- bare RuAl(110), ordered monolayer of the phosphonic acid C11H23O3P (R-PO(OH)2 → RPO3H* + ½ H2, R = undec-10-enyl), 3.99 molecules per nm², 1 per cell: rev-vdW-DF2 (remark: this kind of calculation missed its lab check; r2SCAN+rVV10's magnetism here may be an artefact; such changes were mostly too negative) ΔΦ -0.82 eV
- Si(111), with one OH on each top Si atom, ordered monolayer of the silanetriol C18H40O3Si (O-H* + R-Si(OH)3 → O-Si(OH)2R* + H2O, R = octadecyl), surface density 3.91 molecules per nm², 2 in each cell: r²SCAN+rVV10 on rev-vdW-DF2 geometries (remark: this kind of calculation missed its lab check; such changes were mostly too negative; the silanes aren't cross-linked) ΔWF upon coating (vacuum-level offset, band bending not included) 0.21 eV
- Co(0001) (clean surface), ordered monolayer of the alcohol C10H5F17O (R-OH → RO* + ½ H2, R = 1H,1H,2H,2H-perfluorodecyl), surface density 2.72 molecules per nm², 1 in each cell: optB88-vdW on rev-vdW-DF2 geometries (remark: this kind of calculation missed its lab check; such changes were mostly too negative; noisy by about 0.05 eV) ΔΦ -0.73 eV
- bare w-ZnO(10-10), ordered monolayer of the carboxylic acid C12H22O2 (R-COOH → RCOO* + H*, R = undec-10-enyl, H* on a surface anion), surface density 2.98 molecules per nm², 1 in each cell: rev-vdW-DF2 (remark: this kind of calculation missed its lab check; such changes were mostly too negative) ΔWF upon coating (vacuum-level offset, band bending not included) -0.55 eV
- bare anatase TiO2(101), ordered monolayer of the phosphonic acid C6H6F9O3P (R-PO(OH)2 → RPO3H* + H*, R = 1H,1H,2H,2H-perfluorohexyl, H* on a surface anion), 3.45 molecules per nm², 2 per cell: rev-vdW-DF2 (remark: this kind of calculation missed its lab check; such changes were mostly too negative) ΔWF upon coating (vacuum-level offset, band bending not included) 0.44 eV
- bare tetragonal SrTiO3(001), SrO-ended, ordered monolayer of the carboxylic acid C5H10O2 (R-COOH → RCOO* + H*, R = butyl, H* on a surface anion), 4.95 molecules per nm², 3 per cell: BEEF-vdW on rev-vdW-DF2 geometries (remark: this kind of calculation missed its lab check; such changes were mostly too negative) ΔWF upon coating (vacuum-level offset, band bending not included) 1.91 eV
- uncovered β-Mo2N (001) surface, ordered monolayer of the amine C18H39N (R-NH2 → RNH2*, R = octadecyl), surface density 3.69 molecules per nm², 2 in each cell: rev-vdW-DF2 (remark: this kind of calculation missed its lab check; r2SCAN+rVV10's magnetism here may be an artefact; such changes were mostly too negative) ΔΦ -2.08 eV
- bare RuO2(110) surface, ordered monolayer of the alcohol C8H18O (R-OH → RO* + H*, R = octyl, H* on a surface anion), surface density 3.4 molecules per nm², 2 in each cell: optB88-vdW on rev-vdW-DF2 geometries (remark: this kind of calculation missed its lab check; r2SCAN+rVV10's magnetism here may be an artefact; such changes were mostly too negative; noisy by about 0.05 eV; without spin, though the layer may be magnetic) ΔΦ -0.63 eV
- bare hexagonal La2O3(0001), ordered monolayer of the phosphonic acid C8H19O3P (R-PO(OH)2 → RPO3H* + H*, R = octyl, H* on a surface anion), 4.99 molecules per nm², 2 per cell: rev-vdW-DF2 (remark: this kind of calculation missed its lab check; such changes were mostly too negative; protons moved, so the layer isn't quite the equation's product; includes a rearrangement of the surface) ΔWF upon coating (vacuum-level offset, band bending not included) -0.13 eV
- W(110) (clean surface), ordered monolayer of the phosphonic acid C7H9O3P (R-PO(OH)2 → RPO3H* + ½ H2, R = benzyl), surface density 3.54 molecules per nm², 1 in each cell: BEEF-vdW on rev-vdW-DF2 geometries (remark: this kind of calculation missed its lab check; such changes were mostly too negative) ΔΦ -2.45 eV
- clean (001) surface of monoclinic ZrO2, ordered monolayer of the carboxylic acid C5H10O2 (R-COOH → RCOO* + H*, R = butyl, H* on a surface anion), surface density 2.48 molecules per nm², 2 in each cell: optB88-vdW on rev-vdW-DF2 geometries (remark: this kind of calculation missed its lab check; such changes were mostly too negative; the surface may rebuild to a lower form; includes a rearrangement of the surface) ΔWF upon coating (vacuum-level offset, band bending not included) -1.49 eV
- 4H-SiC(0001) slab whose top Si atoms each carry one OH, ordered monolayer of the aminosilane C15H36N2Si (O-H* + R-SiMe2(NMe2) → O-SiMe2R* + HNMe2, R = 11-aminoundecyl), surface density 3.05 molecules per nm², 1 in each cell: r²SCAN+rVV10 on rev-vdW-DF2 geometries (remark: this kind of calculation missed its lab check; on the hexagonally stacked one of this polytype's two terraces; such changes were mostly too negative; the uncoated slab has two close forms, which differ in work function) ΔWF upon coating (vacuum-level offset, band bending not included) -0.57 eV
- uncovered β-Ga2O3 (010) surface, ordered monolayer of the alcohol C18H38O (R-OH → RO* + H*, R = octadecyl, H* on a surface anion), surface density 4.37 molecules per nm², 3 in each cell: rev-vdW-DF2 (remark: this kind of calculation missed its lab check; such changes were mostly too negative) ΔWF upon coating (vacuum-level offset, band bending not included) -1.81 eV
- unpassivated tetragonal W2N(001) slab with the β-Mo2N structure, ordered monolayer of the thiol C10H5F17S (R-SH → RS* + ½ H2, R = 1H,1H,2H,2H-perfluorodecyl), surface density 2.18 molecules per nm², 2 in each cell: rev-vdW-DF2 (remark: this kind of calculation missed its lab check; such changes were mostly too negative) ΔΦ -0.48 eV
- bare Al(111), ordered monolayer of the carboxylic acid C13H10O2 (R-COOH → RCOO* + ½ H2, R = biphenyl-4-yl), 4.15 molecules per nm², 2 per cell: optB88-vdW on rev-vdW-DF2 geometries (remark: this kind of calculation missed its lab check; such changes were mostly too negative; noisy by about 0.05 eV; a thicker slab binds a little more weakly) ΔΦ -1.38 eV
- bare rutile SnO2(110), ordered monolayer of the thiol C11H22S (R-SH → RS* + H*, R = undec-10-enyl, H* on a surface anion), 2.33 molecules per nm², 1 per cell: optB88-vdW on rev-vdW-DF2 geometries (remark: this kind of calculation missed its lab check; sensitive to the slab's thickness; such changes were mostly too negative) ΔWF upon coating (vacuum-level offset, band bending not included) -0.91 eV